Computed values

Q: What does DD-r²SCANH with spin-orbit coupling give for strontium zinc phosphide (SrZn2P2) in P-3m1?
A: The excess of the least direct gap over the band gap by DD-r2SCANH is 0.09 eV.

Task: estimate the DFT-r2SCAN result for the (101) facet of Nd4O7SeSi2Te2 in I41/amd (remark: 4f levels left out).
Answer: ionization energy 5.51 eV

Q: What does r²SCAN for the defects, against the other code's G0W0 band edges give for pseudobrookite-type O5Sc2Ti?
A: The p-type doping limit above G0W0's valence-band top is 2.76 eV and the n-type doping limit below G0W0's conduction-band bottom is 0.74 eV.

Q: What does DFT-r2SCAN give for O16Si3V10 in R-3m?
A: The density is 4.85 g/cm³, the energy above competing phases is 41 meV/atom and the cohesive energy is 6.14 eV/atom.